Simulation summary

Ba2SrB2O6 [C2/m]
functional: HSE06
theoretical least direct gap: 5.33 eV
theoretical band gap with spin-orbit coupling: 5.33 eV

CuCaTeF [P4/nmm]
functional: HSE06
theoretical least direct gap: 2.74 eV
theoretical band gap with spin-orbit coupling: 2.52 eV
theoretical least direct gap with spin-orbit coupling: 2.52 eV

ammonium tetraborohydridoaluminate [Fddd]
functional: HSE06
theoretical least direct gap: 8.13 eV
theoretical band gap with spin-orbit coupling: 8.00 eV

nickel manganite [Fdd2]
functional: r2SCAN+U
theoretical least direct gap: 1.57 eV

FeSbS [P21/c]
functional: HSE06
theoretical least direct gap: 1.67 eV
theoretical band gap with spin-orbit coupling: 1.29 eV
theoretical least direct gap with spin-orbit coupling: 1.63 eV

ThKBr5 [Cmcm]
functional: HSE06
theoretical least direct gap: 4.53 eV
theoretical band gap with spin-orbit coupling: 4.47 eV
theoretical least direct gap with spin-orbit coupling: 4.49 eV

Na5Li3Br8 [R-3m]
functional: HSE06
theoretical least direct gap: 5.60 eV
theoretical band gap with spin-orbit coupling: 5.42 eV
theoretical least direct gap with spin-orbit coupling: 5.42 eV

RaTeO3 [P21/m]
functional: HSE06
theoretical least direct gap: 4.14 eV
theoretical band gap with spin-orbit coupling: 4.06 eV
theoretical least direct gap with spin-orbit coupling: 4.12 eV

Pu3TlCs2O12 [C2/m]
functional: r2SCAN
theoretical least direct gap: 0.79 eV
theoretical band gap with spin-orbit coupling: 0.55 eV

AgTiPS5 [P-1]
functional: HSE06
theoretical least direct gap: 1.76 eV
theoretical band gap with spin-orbit coupling: 1.64 eV

Na3Sc(PO4)2 [C2/m]
functional: r2SCAN
theoretical least direct gap: 4.85 eV

GdYAg2O4 [P-3m1]
functional: HSE06
theoretical least direct gap: 3.85 eV